Calculated properties

Calculations on the (011) surface of ScRhSi2 (Pnma) with r²SCAN yield an E_vac − E_F of 3.29 eV.
Calculations on a Ta2V3Si(10-10) slab (No. 194) with r²SCAN yield an E_vac − E_F of 4.39 eV.
With r²SCAN, we obtain for a HfTi2C(1 3 0) slab (No. 65) an E_vac − E_F of 4.24 eV.
With r²SCAN, we obtain for a Lu2Rh3Ge(20-25) slab (No. 166) an E_vac − E_F of 3.74 eV.
With r²SCAN, we obtain for the (331) surface of LiRuIn2 (Fm-3m) an E_vac − E_F of 4.01 eV.
Calculations on a Fe5CoGa2(2 0 1) slab (No. 55) with r²SCAN yield an E_vac − E_F of 4.76 eV.
With r²SCAN, we obtain for a DyNiSi2(0 0 1) slab (No. 63) (nonmagnetic calculation) an E_vac − E_F of 4.16 eV.
Calculations on a Heusler Ni2TiGa(2 1 1) slab (No. 225) (nonmagnetic calculation) with r²SCAN yield an E_vac − E_F of 4.09 eV.
Calculations on a RbNi2Al9(10-10) slab (No. 191) (nonmagnetic calculation) with r²SCAN yield an E_vac − E_F of 3.16 eV.
Calculations on the (0001) surface of telluronevskite (Bi3TeSe2) (No. 164) with r2SCAN+D4 yield an E_vac − E_F of 4.46 eV.
Calculations on an AuZn3(0001) slab (No. 194) with r²SCAN yield an E_vac − E_F of 4.64 eV.
With r²SCAN, we obtain for a DyIr2Si2(1 0 5) slab (No. 139) an E_vac − E_F of 4.05 eV.
With r2SCAN+rVV10, we obtain for an ordered Cs0.75K0.25(10-11) slab (No. 194) an E_vac − E_F of 1.99 eV.
With r²SCAN, we obtain for the (001) surface of NbAu3 (P4/mmm) an E_vac − E_F of 4.95 eV.
With r²SCAN, we obtain for a RbMo3Se3(11-20) slab (No. 176) an E_vac − E_F of 3.91 eV.
Calculations on a Pr5AgSn3(11-22) slab (No. 193) with r2SCAN+rVV10 yield an E_vac − E_F of 3.38 eV.
Calculations on the (102) surface of HfPtZn (Pnma) with r²SCAN yield an E_vac − E_F of 3.81 eV.
With r²SCAN, we obtain for a Cu6Ge(11-23) slab (No. 166) an E_vac − E_F of 4.67 eV.
With r²SCAN, we obtain for a ThCu4Zn2(2 1 1) slab (No. 139) an E_vac − E_F of 3.91 eV.
Calculations on a rocksalt lanthanum monosulphide(1 0 0) slab with r²SCAN yield an E_vac − E_F of 2.07 eV. Measurements on LaS (phase not stated) find a work function of 3.73 eV (1500 K, thermionic emission).
With r²SCAN, we obtain for a Pt8Ge(4 1 1) slab (No. 139) an E_vac − E_F of 5.41 eV.
Calculations on an Y2FeCo2(0 0 1) slab (No. 71) with r²SCAN yield an E_vac − E_F of 2.51 eV.
With r²SCAN, we obtain for a Ta4SiC2(10-11) slab (No. 194) an E_vac − E_F of 3.95 eV.
With r²SCAN, we obtain for a C15 SrAl2(3 1 1) slab an E_vac − E_F of 3.04 eV.